First-principles data

tetragonal YNbO4 (112), terminated by O over 2 O, from the bulk band edges by r²SCAN → IP 7.71 eV
RhSbS (100) (#198), terminated by SbS over Rh, from the bulk band edges by HSE06 → IP 5.65 eV